Computed values

monoclinic HfO2, Ta interstitial defect, charge +1, atom: O with 1 Ta at 2.08 Å and 3 Hf at 2.12 to 2.19 Å, 2.1 Å from the defect / HSE06 ΔSCF on r2SCAN geometries (remark: such values missed their lab check) / O 1s core-level shift relative to the same site in the perfect crystal: 0.73 eV / O 1s XPS chemical shift vs. the mean of all oxygen sites in the defect-free crystal: 0.47 eV
amorphous Ta2O5 with 4.7 OH per nm², reaction [C4H9S]* + HfCl4 → Cl* + [C4H9S]HfCl3* at a full inhibitor layer of butanethiol (bound by BuSH + OH* → C4H9S* + H2O; 3.1 per nm²), less one molecule per cell,, 1.27 nm² cell / r2SCAN+rVV10 (remark: not checked against measurements; an unconfirmed saddle; one patch of a glass that a learned potential made; the slab has a lower form) / apparent activation energy relative to the separated reactants: -0.99 eV / activation barrier from the adsorbed state: 0.82 eV
free pair of neutral magnesium and titanium atoms, lowest electronic state identified / scalar-relativistic r2SCAN / highest occupied molecular orbital (HOMO) energy at r = 0.45 Å: -5.45 eV / highest occupied molecular orbital (HOMO) energy at r = 0.5 Å: -5.25 eV / highest occupied molecular orbital (HOMO) energy at r = 0.6 Å: -4.91 eV / highest occupied molecular orbital (HOMO) energy at r = 0.7 Å: -4.54 eV / highest occupied molecular orbital (HOMO) energy at r = 0.8 Å: -3.54 eV / highest occupied molecular orbital (HOMO) energy at r = 0.9 Å: -3.67 eV
Gd–Ti co-doped polar o-phase HfO2 (Pca2_1) with Gd on 12.5% and Ti on 6.25% of cation sites, compensated by vacancies on 3.12% of O sites, σ = 0, single SQS configuration, Hf26Gd4Ti2O62 / DFT-PBEsol (remark: not checked against measurements; the polar phase is strongly distorted) / tr(ε∞)/3: 5.14
GaN (P63mc) with Ge on 1.39% of the N sites (6.1×10²⁰ cm⁻³), periodic array of neutral dopants, at the undoped r2SCAN lattice, no spin-orbit coupling / DFT (r2SCAN) (remark: not checked against measurements) / magnetic moment per dopant atom: 1 Bohr magnetons / local spin moment m_Ge: 0.25 Bohr magnetons / magnetization on the sites adjacent to Ge: 0.15 Bohr magnetons
Ge(111):Cl, reaction AsH3(g) + Cl* → AsH2* + HCl(g) (exchange with a surface group; the two bonds swap partners) at a surface Ge atom, lateral cell area of 1.25 nm² / transition-state theory on HSE06-D3(BJ)//r2SCAN+rVV10 (remark: not checked against measurements) / common logarithm of the barrier-crossing frequency per free site, in s⁻¹, from the gas at 1 Torr and 300 °C: -9.6 / common logarithm of the barrier-crossing frequency per free site, in s⁻¹, from the gas at 1 Torr and 400 °C: -7.9 / common logarithm of the barrier-crossing frequency per free site, in s⁻¹, from the gas at 1 Torr and 500 °C: -6.6 / log k (base 10, s⁻¹) referenced to the adsorbed state, T = 300 °C: -2.6
amorphous SiO2 film surface with an areal OH density of 4.1/nm², reaction [C3H8Si]H* + RuO4 → [C3H8Si]ORuO2(OH)* at a full inhibitor layer of (dimethylamino)trimethylsilane (bound by SiMe3(NMe2) + H* → SiC3H9* + C2H7N; 2.8 per nm²), 1.45 nm² supercell, gas pressure 10 Pa / transition-state theory on optB88-vdW//r2SCAN+rVV10 (remark: not checked against measurements; an unconfirmed saddle; one patch of a glass that a learned potential made; the product can fall back, so it assumes a further step that takes 1 s; the slab has a lower form; with estimated vibrations) / log10(net TOF / s⁻¹) at 150 °C, without competing reactions: -8.5 / log10(net TOF / s⁻¹) at 250 °C, without competing reactions: -7.3 / log10(net TOF / s⁻¹) at 350 °C, without competing reactions: -7.9
surface reaction CHNH2* → CHNH* + H* on the Si-terminated PtSi(011) surface (axes b < a < c) / optB88-vdW//rev-vdW-DF2 (remark: the same calculation in rev-vdW-DF2 missed its lab check) / activation energy from the adsorbed reactant: 0.85 eV